{"formula": "Zn₄Cd₆SeSTe₈", "sg": "P1", "case": "(001)-plane biaxial strain: +0.5%", "xc": "r2SCAN", "electron effective mass [mₑ]": 0.10}
{"formula": "Ag2Al2S3Te", "sg": "C2", "case": "+1.6% uniaxial strain along [001]", "xc": "PBEsol", "electron effective mass [mₑ]": 0.19}
{"formula": "Kr", "sg": "Fm3̄m", "xc": "r2SCAN", "electron effective mass [mₑ]": 0.52, "lab value": "Kr (solid, Fm-3m): electron mass 0.5 m_e (from Wannier series of methyl iodide impurity, impurity absorption spectra)"}
{"formula": "BaSrZr₃O₈", "sg": "Cm", "xc": "r2SCAN", "electron effective mass [mₑ]": 1.71}